gallium monoarsenide (GaAs), Si-on-As substitution neighboring a Ga vacancy defect, net spin 0 μB at charge -2 and 1 μB at charge -3 | DD-r2SCAN + one-dimensional multiphonon theory with HSE06 coupling (remark: the pair isn't bound at some charges; other routes probably dominate; such values missed their lab check badly, and real capture can be far faster) | direct NMP electron capture cross section, 300 K, charge state -2 8.7e-20 cm²
the gas-phase ion-pair formation e⁻ + Nb(O)HEt2 → NbHEt2⁺ + O⁻ + e⁻ | B2GP-PLYP-D3(BJ)//ωB97X-D3(BJ) (remark: not checked against measurements) | thermochemical threshold at 0 K 12.84 eV
fluorine-terminated bixbyite-type In2O3(111) with a F surface density of 3.4 nm⁻², ligand transfer F* + Hacac → acac* + HF, which hands acac to a top In atom (originally bonded to 3 O and 3 F), 1.78 nm² cell | r2SCAN+rVV10 (remark: the reagent may bind far more strongly at the surface's O) | zero-point vibrational energy correction to the adsorption energy before reaction 0.03 eV
reaction Rh(CH2CHCHCH2)(Cp)* → Rh(CH2CHCCH2)(Cp)* + H* on Rh(111) precovered with 7.6 CO per nm², 1.57 nm² cell | harmonic transition-state theory on optB88-vdW//rev-vdW-DF2 (remark: the same calculation in rev-vdW-DF2 missed its lab check on clean surfaces' barriers; may be too fast, as any rise to the separated fragments isn't counted) | log₁₀ of the reaction probability per gas-surface collision at 300 °C, without blocking by the layer 0.0
Ni(CH2CHCH2)2(ads) → Ni(CH2CHCH2)(CH2CHCH)(ads) + H(ads) on Ni-terminated δ-Ni2Si(100) (axes b < a < c), I-precovered at 4.8 nm⁻², 1.05 nm² cell | optB88-vdW//rev-vdW-DF2 (remark: the same calculation in rev-vdW-DF2 missed its lab check on clean surfaces' barriers) | apparent activation energy relative to the gas-phase reactant -0.12 eV
single tungsten adatom on the (111) surface of platinum with quarter-monolayer carbon coverage | transition-state theory on r2SCAN+rVV10 (remark: not checked against measurements; the program warned about an electronic state; the added element's arrangement is assumed) | hopping rate per path in the easiest direction at 25 °C 1.5e-10 s⁻¹ | hopping rate per path in the easiest direction at 100 °C 5.3e-06 s⁻¹ | hopping rate per path in the easiest direction at 250 °C 0.81 s⁻¹ | hopping rate per path in the easiest direction at 400 °C 600 s⁻¹
Al2O3 on GaN(0001), O atom (bonded to 3 Al at 1.73 to 1.90 Å; 4.3 Å from the defect's centre; 2.9 Å into the amorphous Al2O3 from the interface at the Ga face (0001) of GaN) at interstitial H (charge -1; 3.3 Å into the amorphous Al2O3 from the interface at the Ga face (0001) of GaN) in a stack | DFT-HSE06 (remark: one small model of the interface; the glass has partly ordered; includes a wider rearrangement of the stack) | IAO atomic charge of oxygen in the electronic ground state -0.91 e
metathesis reaction Ga(C2H5)3 + SiCl(CH3)3 → Ga(C2H5)2Cl + Si(CH2CH3)(CH3)3 in the gas phase | ωB97X-D3(BJ) | entropy change from separated reactants to the transition state on the singlet potential energy surface at 298 K and 1 bar -205.1 J/(mol K) | zero-point energy of the singlet transition state relative to the separated reactants 7.1 kJ/mol